We ran r2SCANh on cubic Sr₂YBiO₆ (#201) and found that its calculated energy band gap is 3.91 eV.